AgCNS [P21/m] by DFT (r2SCAN) (remark: doubtful: it includes the strain energy of another functional's geometry) -> formation energy per atom 0.22 eV/atom [measured: AgCNS (C2/c): formation enthalpy 21 kcal/mol]
CdI2 [P-3m1], two-dimensional (2D) nanosheet, 1L by r2SCAN+D3(BJ) -> formation energy per atom -0.89 eV/atom
Pd3AgCuAu3In4 [P3m1] by DFT (r2SCAN) -> formation energy per atom -0.26 eV/atom
half-Heusler HfRhAs [F-43m] by DFT (PBEsol) -> formation energy per atom -0.96 eV/atom
Cu2HgMg15Rh3 [C2/m] by SOGGA -> formation energy per atom -0.11 eV/atom
Ga2Ge4Ir4Sr [I-42m] by SevenNet-0 (machine-learned potential) -> formation energy per atom -0.54 eV/atom
ordered HfS1.6Se0.4 [C2/m], two-dimensional (2D) nanosheet, 1L by DFT-LDA (remark: doubtful: it includes the strain energy of another functional's geometry) -> formation energy per atom -1.57 eV/atom
SnTe4Zr [P2/m], two-dimensional (2D) nanosheet, 1L by HSE06+D3(BJ) (remark: doubtful: it includes the strain energy of another functional's geometry) -> formation energy per atom -0.35 eV/atom